compound; symmetry; case; theory; result
CrPS4 (001); C2/m; 2 S termination above S; r2SCAN+rVV10; outward displacement of the outermost S atoms relative to the slab centre 0.02 Å
SrSnP (100); P4/nmm; a half-occupied layer of SrSnP termination above SrSnP; r2SCAN+rVV10; "outward displacement of the outermost Sr atoms relative to the slab centre -0.16 Å; outward displacement of the outermost Sn atoms relative to the slab centre -0.22 Å; outward displacement of the outermost P atoms relative to the slab centre -0.04 Å"
B2 YCd (111); -; a half-occupied layer of Cd termination above Y; DFT-r2SCAN; outward displacement of the outermost Cd atoms relative to the slab centre -0.31 Å
SrCaCrF7 (010); Pnma; F termination above F and SrCaCrF3; r2SCAN+U; outward displacement of the outermost F atoms relative to the slab centre -0.06 Å